First-principles data

1. Mg<sub>2</sub>Cu<sub>3</sub>Sb (P-3m1, #164): HSE06 density of states within about 0.2 eV of the Fermi energy 0.230 states/eV per atom, C<sub>11</sub> 108.8 GPa, C<sub>12</sub> 61.11 GPa, C<sub>13</sub> 48.43 GPa, C<sub>33</sub> 101.0 GPa, C<sub>44</sub> -3.50 GPa
2. Cu6Ga2N (Fm-3m): HSE06 (remark: doubtful) density of states within about 0.2 eV of the Fermi energy 0.264 states/eV per atom
3. ZrNb<sub>5</sub> (Cmmm, #65), P = 7.5 GPa: PBEsol density of states within about 0.2 eV of the Fermi energy 1.488 states/eV per atom
4. RhIrNi<sub>2</sub>Al<sub>4</sub> (Pmm2, #25): MS-B86bl density of states within about 0.2 eV of the Fermi energy 0.402 states/eV per atom
5. Ti3Ir2Ga3 (P-62m): LDA density of states within about 0.2 eV of the Fermi energy 0.429 states/eV per atom
6. V<sub>3</sub>N<sub>2</sub> (R-3c, #167), fixed Nb<sub>3</sub>N<sub>2</sub> cell: HSE06 density of states within about 0.2 eV of the Fermi energy 0.525 states/eV per atom
7. Pt<sub>3</sub>SSe<sub>2</sub>Te<sub>3</sub> (P3m1, #156): LDA (remark: doubtful) density of states within about 0.2 eV of the Fermi energy 0.370 states/eV per atom
8. TaNb<sub>2</sub>TiN<sub>4</sub> (P3m1, #156): PBEsol density of states within about 0.2 eV of the Fermi energy 0.347 states/eV per atom, shear modulus (VRH average) 212.2 GPa, VRH Young's modulus 522.9 GPa, C<sub>11</sub> 594.8 GPa, C<sub>12</sub> 204.1 GPa, C<sub>13</sub> 132.7 GPa
9. BaSr3Zn2 (P4mm): r²SCAN density of states within about 0.2 eV of the Fermi energy 0.826 states/eV per atom
10. Ta<sub>2</sub>Pd (I4/mmm, #139): r²SCAN density of states within about 0.2 eV of the Fermi energy 0.867 states/eV per atom, Fermi-surface average of v<sub>F</sub> 4.048 10⁵ m/s
11. ZrV2Mo3 (Cmmm): r²SCAN density of states within about 0.2 eV of the Fermi energy 0.963 states/eV per atom, ħω_p (directional average) 6.731 eV, ρ<sub>0λ</sub> averaged over transport directions 6.372 10⁻¹⁶ Ω m²
12. CaAu<sub>2</sub>Ag<sub>2</sub> (I4/mmm, #139): MS2 density of states within about 0.2 eV of the Fermi energy 0.349 states/eV per atom